Simulation summary

Crystal & Case & Functional & Remark & Activation barrier from the separately adsorbed reactants [eV] \\
\hline
the reaction CH3CH* + O* → CH3C* + OH* on Ir(211) & - & r2SCAN+rVV10//rev-vdW-DF2 & the same calculation in rev-vdW-DF2 missed its lab check & 1.77 \\
reaction tmm* + O* → CH2C(CH)CH2* + OH* on Mo(111) & tmm: trimethylenemethane & RPBE//rev-vdW-DF2 & - & 1.14 \\